Simulation summary

Compound & Space group & System & Theory & Result & lab value \\
\hline
LuWO$_{4}$ & P2/c & - & hybrid DFT (HSE06) & magnetic moment 0.00 μB per atom & - \\
BaSnI$_{4}$ & P2/c & (100) surface plane & DFT (r2SCAN) & specific surface energy 0.12 J m-2 & - \\
RbAgSn & I4/mmm & - & DFT (r2SCAN) & cell volume per atom 33.3 Å³/atom & - \\
MgS & F-43m & - & r²SCAN+rVV10 & ρ$_{calc}$ 2.09 g/cm³; formation energy ΔE$_{cp}$ relative to the most competing phases 56 meV/atom; crystal binding energy relative to isolated atoms 4.08 eV/atom & MgS (Fm-3m): cohesive energy 739 kJ/mol (heats of formation); MgS (cubic, Fm-3m): density 2.68 g/cm³ (298 K) \\
Sr$_{4}$Ti$_{5}$Si$_{4}$O$_{22}$ & C2/m & (010) surface plane & DFT (r2SCAN) & specific surface energy 1.28 J m-2 & - \\
FeAg & P4/mmm & double counting: fixed, bands: r2scan, kelvin: 600, wavelength: 5000 & r²SCAN+DMFT at 600 K with a fixed double counting & paramagnetic gap from the DMFT optics calculation 0.0 eV; DMFT-calculated reflectivity R at λ = 5000 nm 84 %; DMFT absorption coefficient at 5000 nm 28.1 per μm; conductivity spectral weight from 0 to 0.5 eV in DMFT, normalised to its band-theory value 59 %; solar absorptance α$_{s}$ of a planar surface (DMFT) 31 %; visible light transmittance of a 10 nm metal film (DMFT) 24 % & - \\
Mg2GaSbO6 & R3 & - & r²SCAN, of the electrons alone, at long wavelengths & optical birefringence 0.004; real part of the refractive index 1.916 & - \\
CaLaGe$_{2}$ & Amm2 & - & DFT (r2SCAN) & magnetic moment 0.00 μB per atom & - \\
stannite Cu$_{2}$ZnGeSe$_{4}$ & I$\bar{4}$2m & - & DFT (r2SCAN) & G-modulus 30 GPa; Young's modulus E 79 GPa & - \\
InTe & P63/mmc & - & perturbation theory (r²SCAN) & electronic dielectric constant supplied to AMSET 8.3 & - \\
Sc$_{5}$NiPb$_{3}$ & P6$_{3}$/mcm & - & DFT (r2SCAN) & G-modulus 44 GPa; Young's modulus E 110 GPa & - \\
Cd$_{2}$SbTe & P$\bar{6}$m2 & - & r²SCAN+rVV10 & cell volume per atom 27.2 Å³/atom & - \\
SrPdCu & Pnma & - & DFT (r2SCAN) & formation energy per atom -0.35 eV/atom & - \\
KNaSmTaO$_{5}$ & P4/nmm & - & DFT (r2SCAN) & compression modulus 86 GPa & - \\
Li$_{3}$Ir$_{2}$In$_{3}$ & R3m & - & DFT (r2SCAN) & magnetic moment 0.00 μB per atom & - \\
Zr$_{2}$Se$_{3}$ & C2/m & (010) surface plane & DFT (r2SCAN) & specific surface energy 0.55 J m-2 & - \\
LiMgVO$_{4}$ & Cmcm & - & DFT-LDA & magnetic moment 0.00 μB per atom & - \\
MgHf$_{5}$N$_{6}$ & C2/m & (10$\bar{1}$) surface plane & DFT (r2SCAN) & specific surface energy 1.64 J m-2 & - \\
La2CdO2 & I4/mmm & - & DFT (r2SCAN) & compression modulus 53 GPa & - \\
Ag$_{3}$Ge & I4/mmm & - & r²SCAN, with independent particles & film extinction coefficient at 193 nm 1.68; film refractive index at 193 nm 1.12 & - \\
SbTe$_{2}$Se$_{6}$ & C2/m & - & vdW-DF-cx & magnetic moment 0.00 μB per atom & - \\
BaFe2O4 & P63 & - & DFT (r2SCAN) & magnetic moment 0.00 μB per atom & - \\
In$_{2}$GeS & I$\bar{4}$2d & - & hybrid DFT (HSE06) & computed minimum direct energy gap 0.68 eV & - \\
chalcopyrite CuAlTe$_{2}$ & - & - & DFT (r2SCAN) & G-modulus 27 GPa; Young's modulus E 70 GPa & - \\